At the optB88-vdW//rev-vdW-DF2 level, the reaction CHCCH* → CHC* + CH* on Ir(100) (remark: not checked against measurements) shows a reaction energy (each species adsorbed separately) of -0.72 eV. At the DFT-r2SCAN level, polar orthorhombic (Pca21) Hf0.5Zr0.5O2 ((101) film at -1% biaxial strain, one quasi-random Hf16Zr16O64 cell, lowest unconstrained path found for polarization reversal in 32 formula units) (remark: not checked against measurements) shows a switching barrier of 56.9 meV per formula unit. According to DFT-PBEsol, tetragonal (P42/nmc) HfO2 with Al on 3.12% of the cation sites and H on 1.56% of the anion sites (stress-free, one quasi-random Hf31AlO63H cell) (remark: not checked against measurements; the tetragonal cell is distorted, and is tetragonal only on average) has a shortest edge of the pseudocubic cell of 5.041 Å, a middle edge of the pseudocubic cell of 5.067 Å and a longest edge of the pseudocubic cell of 5.189 Å. At the PBE0-D3(BJ)//ωB97X-D3(BJ) level, the gas-phase dissociative electron attachment e⁻ + PdCpH → PdCp + H⁻ (remark: not checked against measurements; a structure keeps a stray imaginary mode) shows a thermochemical threshold energy at 0 K of 1.80 eV.